{"compound": "Nb2Ti7Si2C8", "space_group": "No. 164", "system": "rich: C", "method": "DFT (r2SCAN)", "surface energy of the easiest face's energetically favored termination at the upper limit of the C chemical potential [J/m2]": 1.65, "Φ (lowest-energy face, lowest-energy termination, C-rich limit) [eV]": 5.19}
{"compound": "Ta3C2", "space_group": "P-3m1", "method": "DFT (r2SCAN)", "surface energy of the easiest face's energetically favored termination at the upper limit of the C chemical potential [J/m2]": 2.47, "Φ (lowest-energy face, lowest-energy termination, C-rich limit) [eV]": 4.84}
{"compound": "Re5W2CN2", "space_group": "No. 187", "system": "rich: C", "method": "DFT (r2SCAN)", "surface energy of the easiest face's energetically favored termination at the upper limit of the C chemical potential [J/m2]": 2.20, "Φ (lowest-energy face, lowest-energy termination, C-rich limit) [eV]": 5.77}
{"compound": "Ta6B4C5", "space_group": "C2/m", "system": "rich: C", "method": "DFT (PBEsol)", "surface energy of the easiest face's energetically favored termination at the upper limit of the C chemical potential [J/m2]": 1.65, "Φ (lowest-energy face, lowest-energy termination, C-rich limit) [eV]": 6.37}